Simulation summary

DFT (r2SCAN) predicts that Ta3Te2Se4 (#8) (remark: doubtful: it includes the strain energy of another functional's geometry) has an E_mix (ref. TaTe2 and TaSe2, both C2/m) of 6.067 meV atom⁻¹.